Crystal; Symmetry; Theory; ρ_calc [g/cm3]; Crystal binding energy relative to isolated atoms [eV per atom]; Electronic density of states at the Fermi level N(EF) [per eV per atom]
Ca3Pt2Sn3; P-62m; r²SCAN; 7.36; 4.22; 0.429